At the DFT-r2SCAN level, PtPd₃Si₄ (space group No. 36) shows a volume of 14.9 Å³/atom.